Calculated properties

Q: What does r²SCAN with HSE06 band edges give for a Co substitutional on Ga in Ga4CaBaO8 (space group Imm2, no. 44) (optimal growth conditions for forming the defect) (remark: further charges may be stable)?
A: The E_f(q = +2, E_F = E_VBM) is -1.52 eV, the E_f(q = +1, E_F = E_VBM) is -1.28 eV, the E_f(q = -1, E_F = E_VBM) is 4.15 eV and the E_f(q = -2, E_F = E_VBM) is 10.00 eV.

Task: estimate the r²SCAN result for Ga3PtHf4 (space group Pmm2, no. 25).
Answer: principal EFG component V_zz at the Pt site -15.3 ×10²¹ V/m² and EFG asymmetry (Pt) 0.56

Q: What does r²SCAN give for Pt2Ir2Co3 (space group C2/m, no. 12)?
A: The principal EFG component V_zz at the Ir site is 2.85 ×10²¹ V/m², the EFG asymmetry (Ir) is 0.91, the magnitude of the Ir quadrupole coupling constant is 56.1 MHz, the maximum iridium nuclear quadrupole resonance (NQR) frequency is 31.7 MHz, the principal EFG component V_zz at the Pt site is 6.28 ×10²¹ V/m² and the EFG asymmetry (Pt) is 0.39.

Task: estimate the r²SCAN result for the 193Ir Mössbauer resonance in AuIrMg2 (space group I4/mmm, no. 139).
Answer: Ir quadrupole splitting 2.72 mm/s, principal EFG component V_zz at the Ir site 17.7 ×10²¹ V/m² and EFG asymmetry (Ir) 0.00

Task: estimate the r²SCAN+rVV10 with HSE06 band edges result for a cubic CoSi(110) contact on trigonal BaMg2Bi2(0001) (remark: this method failed a lab check: a barrier's change between two metals on one substrate).
Answer: barrier height Φ_Bp 0.04 eV

Q: What does r²SCAN + SOC give for ZrFe5B2 (space group Immm)?
A: The MAE/V is 0.20 MJ/m³, the magnetic anisotropy energy (MAE) is 0.022 meV per magnetic atom, the μ₀H_a is 0.36 T, the κ (magnetic hardness) is 0.36 and the theoretical (BH)_max is 301 kJ/m³.

Task: estimate the HSE06 + SOC result for electrons as charge carriers in half-Heusler RuVSb.
Answer: maximum S²σ/τ at 300 K 27 ×10¹⁰ W/(m K² s), maximum S²σ/τ at 600 K 75 ×10¹⁰ W/(m K² s) and maximum S²σ/τ at 900 K 110 ×10¹⁰ W/(m K² s)

Q: What does r²SCAN+rVV10 give for I-42d CuGaS2(110) on Fd-3m Si(110) (remark: not checked against measurements)?
A: The valence band offset of CuGaS2 with respect to Si is -0.27 eV and the conduction band offset of CuGaS2 with respect to Si is 0.27 eV.

Q: What does r²SCAN give for Mg2LaBa (space group P4/mmm, no. 123)?
A: The shear modulus G is 14.7 GPa and the universal anisotropy index A^U is 2.1.

Q: What does r²SCAN+rVV10 give for PdTe4 (space group Pmna)?
A: The elastic stiffness constant C44 is 1.9 GPa.

Task: estimate the r²SCAN+rVV10 with HSE06 band edges result for cubic PbS(100) deposited on tetragonal Ba3In2O6(001) (remark: this method missed its lab check).
Answer: conduction band offset of PbS with respect to Ba3In2O6 0.47 eV

Task: estimate the r²SCAN+rVV10 result for AgHg2NpO6 (space group P-1).
Answer: principal EFG component V_zz at the Hg site -55.7 ×10²¹ V/m², EFG asymmetry (Hg) 0.16, magnitude of the Hg quadrupole coupling constant 521 MHz and maximum mercury nuclear quadrupole resonance (NQR) frequency 262 MHz